We ran HSE06 on Ba3Zn2Sn3Pb (space group Cm) and found that its calculated Eg is 0.00 eV.
When a (001) film of Pt2Cu (~11 Å thick, outermost Pt replaced by Pd) is calculated with HSE06, the N(E) within ~0.2 eV of EF is 0.600 states/eV per atom.
We ran PET-OMat-S (machine-learned potential) on a neutral Br interstitial in Cs2SrMnBr6 (space group P-3m1) (30-atom cell, from the pure elements) and found that its ΔEf is -0.38 eV.
When vanadium replacing titanium in K2HTiF7 (space group P21/m) (sublattice concentration 1/4) is calculated with HSE06, the unit-cell parameter a is 6.127 Å, the b is 5.992 Å, the cell parameter along the c axis is 9.302 Å, the mean distance between the dopant and its 6 nearest neighbours is 1.842 Å and the lattice volume change on a per-atom basis is -0.390 %.
We ran PBEsol on CoCu2Al4(010) (space group Cm) (t_film = 5.5 Å) and found that its net magnetic moment μ is 0.08 Bohr magnetons per atom.
We ran r²SCAN on the (001) surface of YCuS2 (space group P212121) (6.2 Å film) and found that its CBM depth below vacuum is 3.89 eV.
We ran MEAM (force field) on fcc Co(111) (t_film = 6.0 Å) and found that its γ_surf is 2.09 J/m^2. As measured, Co (Fm-3m) has a mean surface energy of 2.282 J/m² (high temperature, near melting point).
We ran r2SCAN+SOC on Sc3Te2Se2 (space group C2/m) and found that its N(E) within ~0.2 eV of EF is 0.341 states/eV per atom.
We ran vdW-DF-C09 on CuZn3Ga(110) (space group Cmcm) (t_film = 8.1 Å) and found that its electron work function is 4.14 eV.
We ran HSE06 on Mg4CuGa(001) (space group C2/c) (t_film = 4.8 Å) and found that its electron work function is 3.49 eV.
We ran r²SCAN on the point defect Al(Pt) in BaPt (space group P63/mmc) (doped with 6.25% aluminum) and found that its calculated HOMO-LUMO energy gap ΔEHL is 0.000 eV.
We ran r²SCAN on the point defect Au(Ge) in Y5Ge3 (space group P63/mcm) (sublattice concentration 1/12) and found that its substitution energy is 0.93 eV.
We ran HSE06 on the point defect P(N) (site 1 of 3) in YScN2 (space group C2) (sublattice concentration 1/24) and found that its calculated largest Eg near the Fermi energy is 0.869 eV and its calculated HOMO-LUMO energy gap ΔEHL is 0.869 eV.
We ran PBEsol on D022 VPt3(100) (space group I4/mmm) (t_film = 7.7 Å) and found that its mean distance to the closest neighbouring atom is 2.600 Å, its film thickness measured between the outermost atomic centers is 5.780 Å and its minimum nearest-neighbour distance is 2.568 Å.
When Pt2CuGa(100) (space group I4/mmm) (t_film = 6.0 Å) is calculated with PBEsol, the γ_surf is 1.90 J/m^2.
When NaO2Cl(100) (space group C2/c) (t_film = 11.6 Å) is calculated with HSE12, the calculated minimum direct band gap is 5.197 eV.